crystal	case	theory	remark	inter-sample standard deviation of the lowest formation energy plus the long-range migration barrier, charge state +1 [eV]
interstitial hydrogen in amorphous indium tin zinc oxide (In:Sn:Zn = 3:1:2)	Fermi energy at E_C, chemical potential set by ½H₂	HISS	a learned potential made the glass; the activation energy is too high, to judge by measurements on In-Ga-Zn oxides	0.08
interstitial H in amorphous In-Ga-Zn oxide (In:Ga:Zn = 1:1:2)	Fermi level at the conduction band minimum, against ½H2	HISS	a learned potential made the glass; the activation energy is too high, to judge by measurements	0.10